DFT results

Within r2SCAN with semicore states, an O atom (bonded to 2 In and 2 Ga at 1.87 to 2.45 Å) in amorphous InGaZnO4 (defect-free, quenched sample 4) (remark: such values missed their lab check; a learned potential made the glass; the sign means little, as η is near 1) is found to have a quadrupole coupling C_Q of ¹⁷O of 2.37 MHz.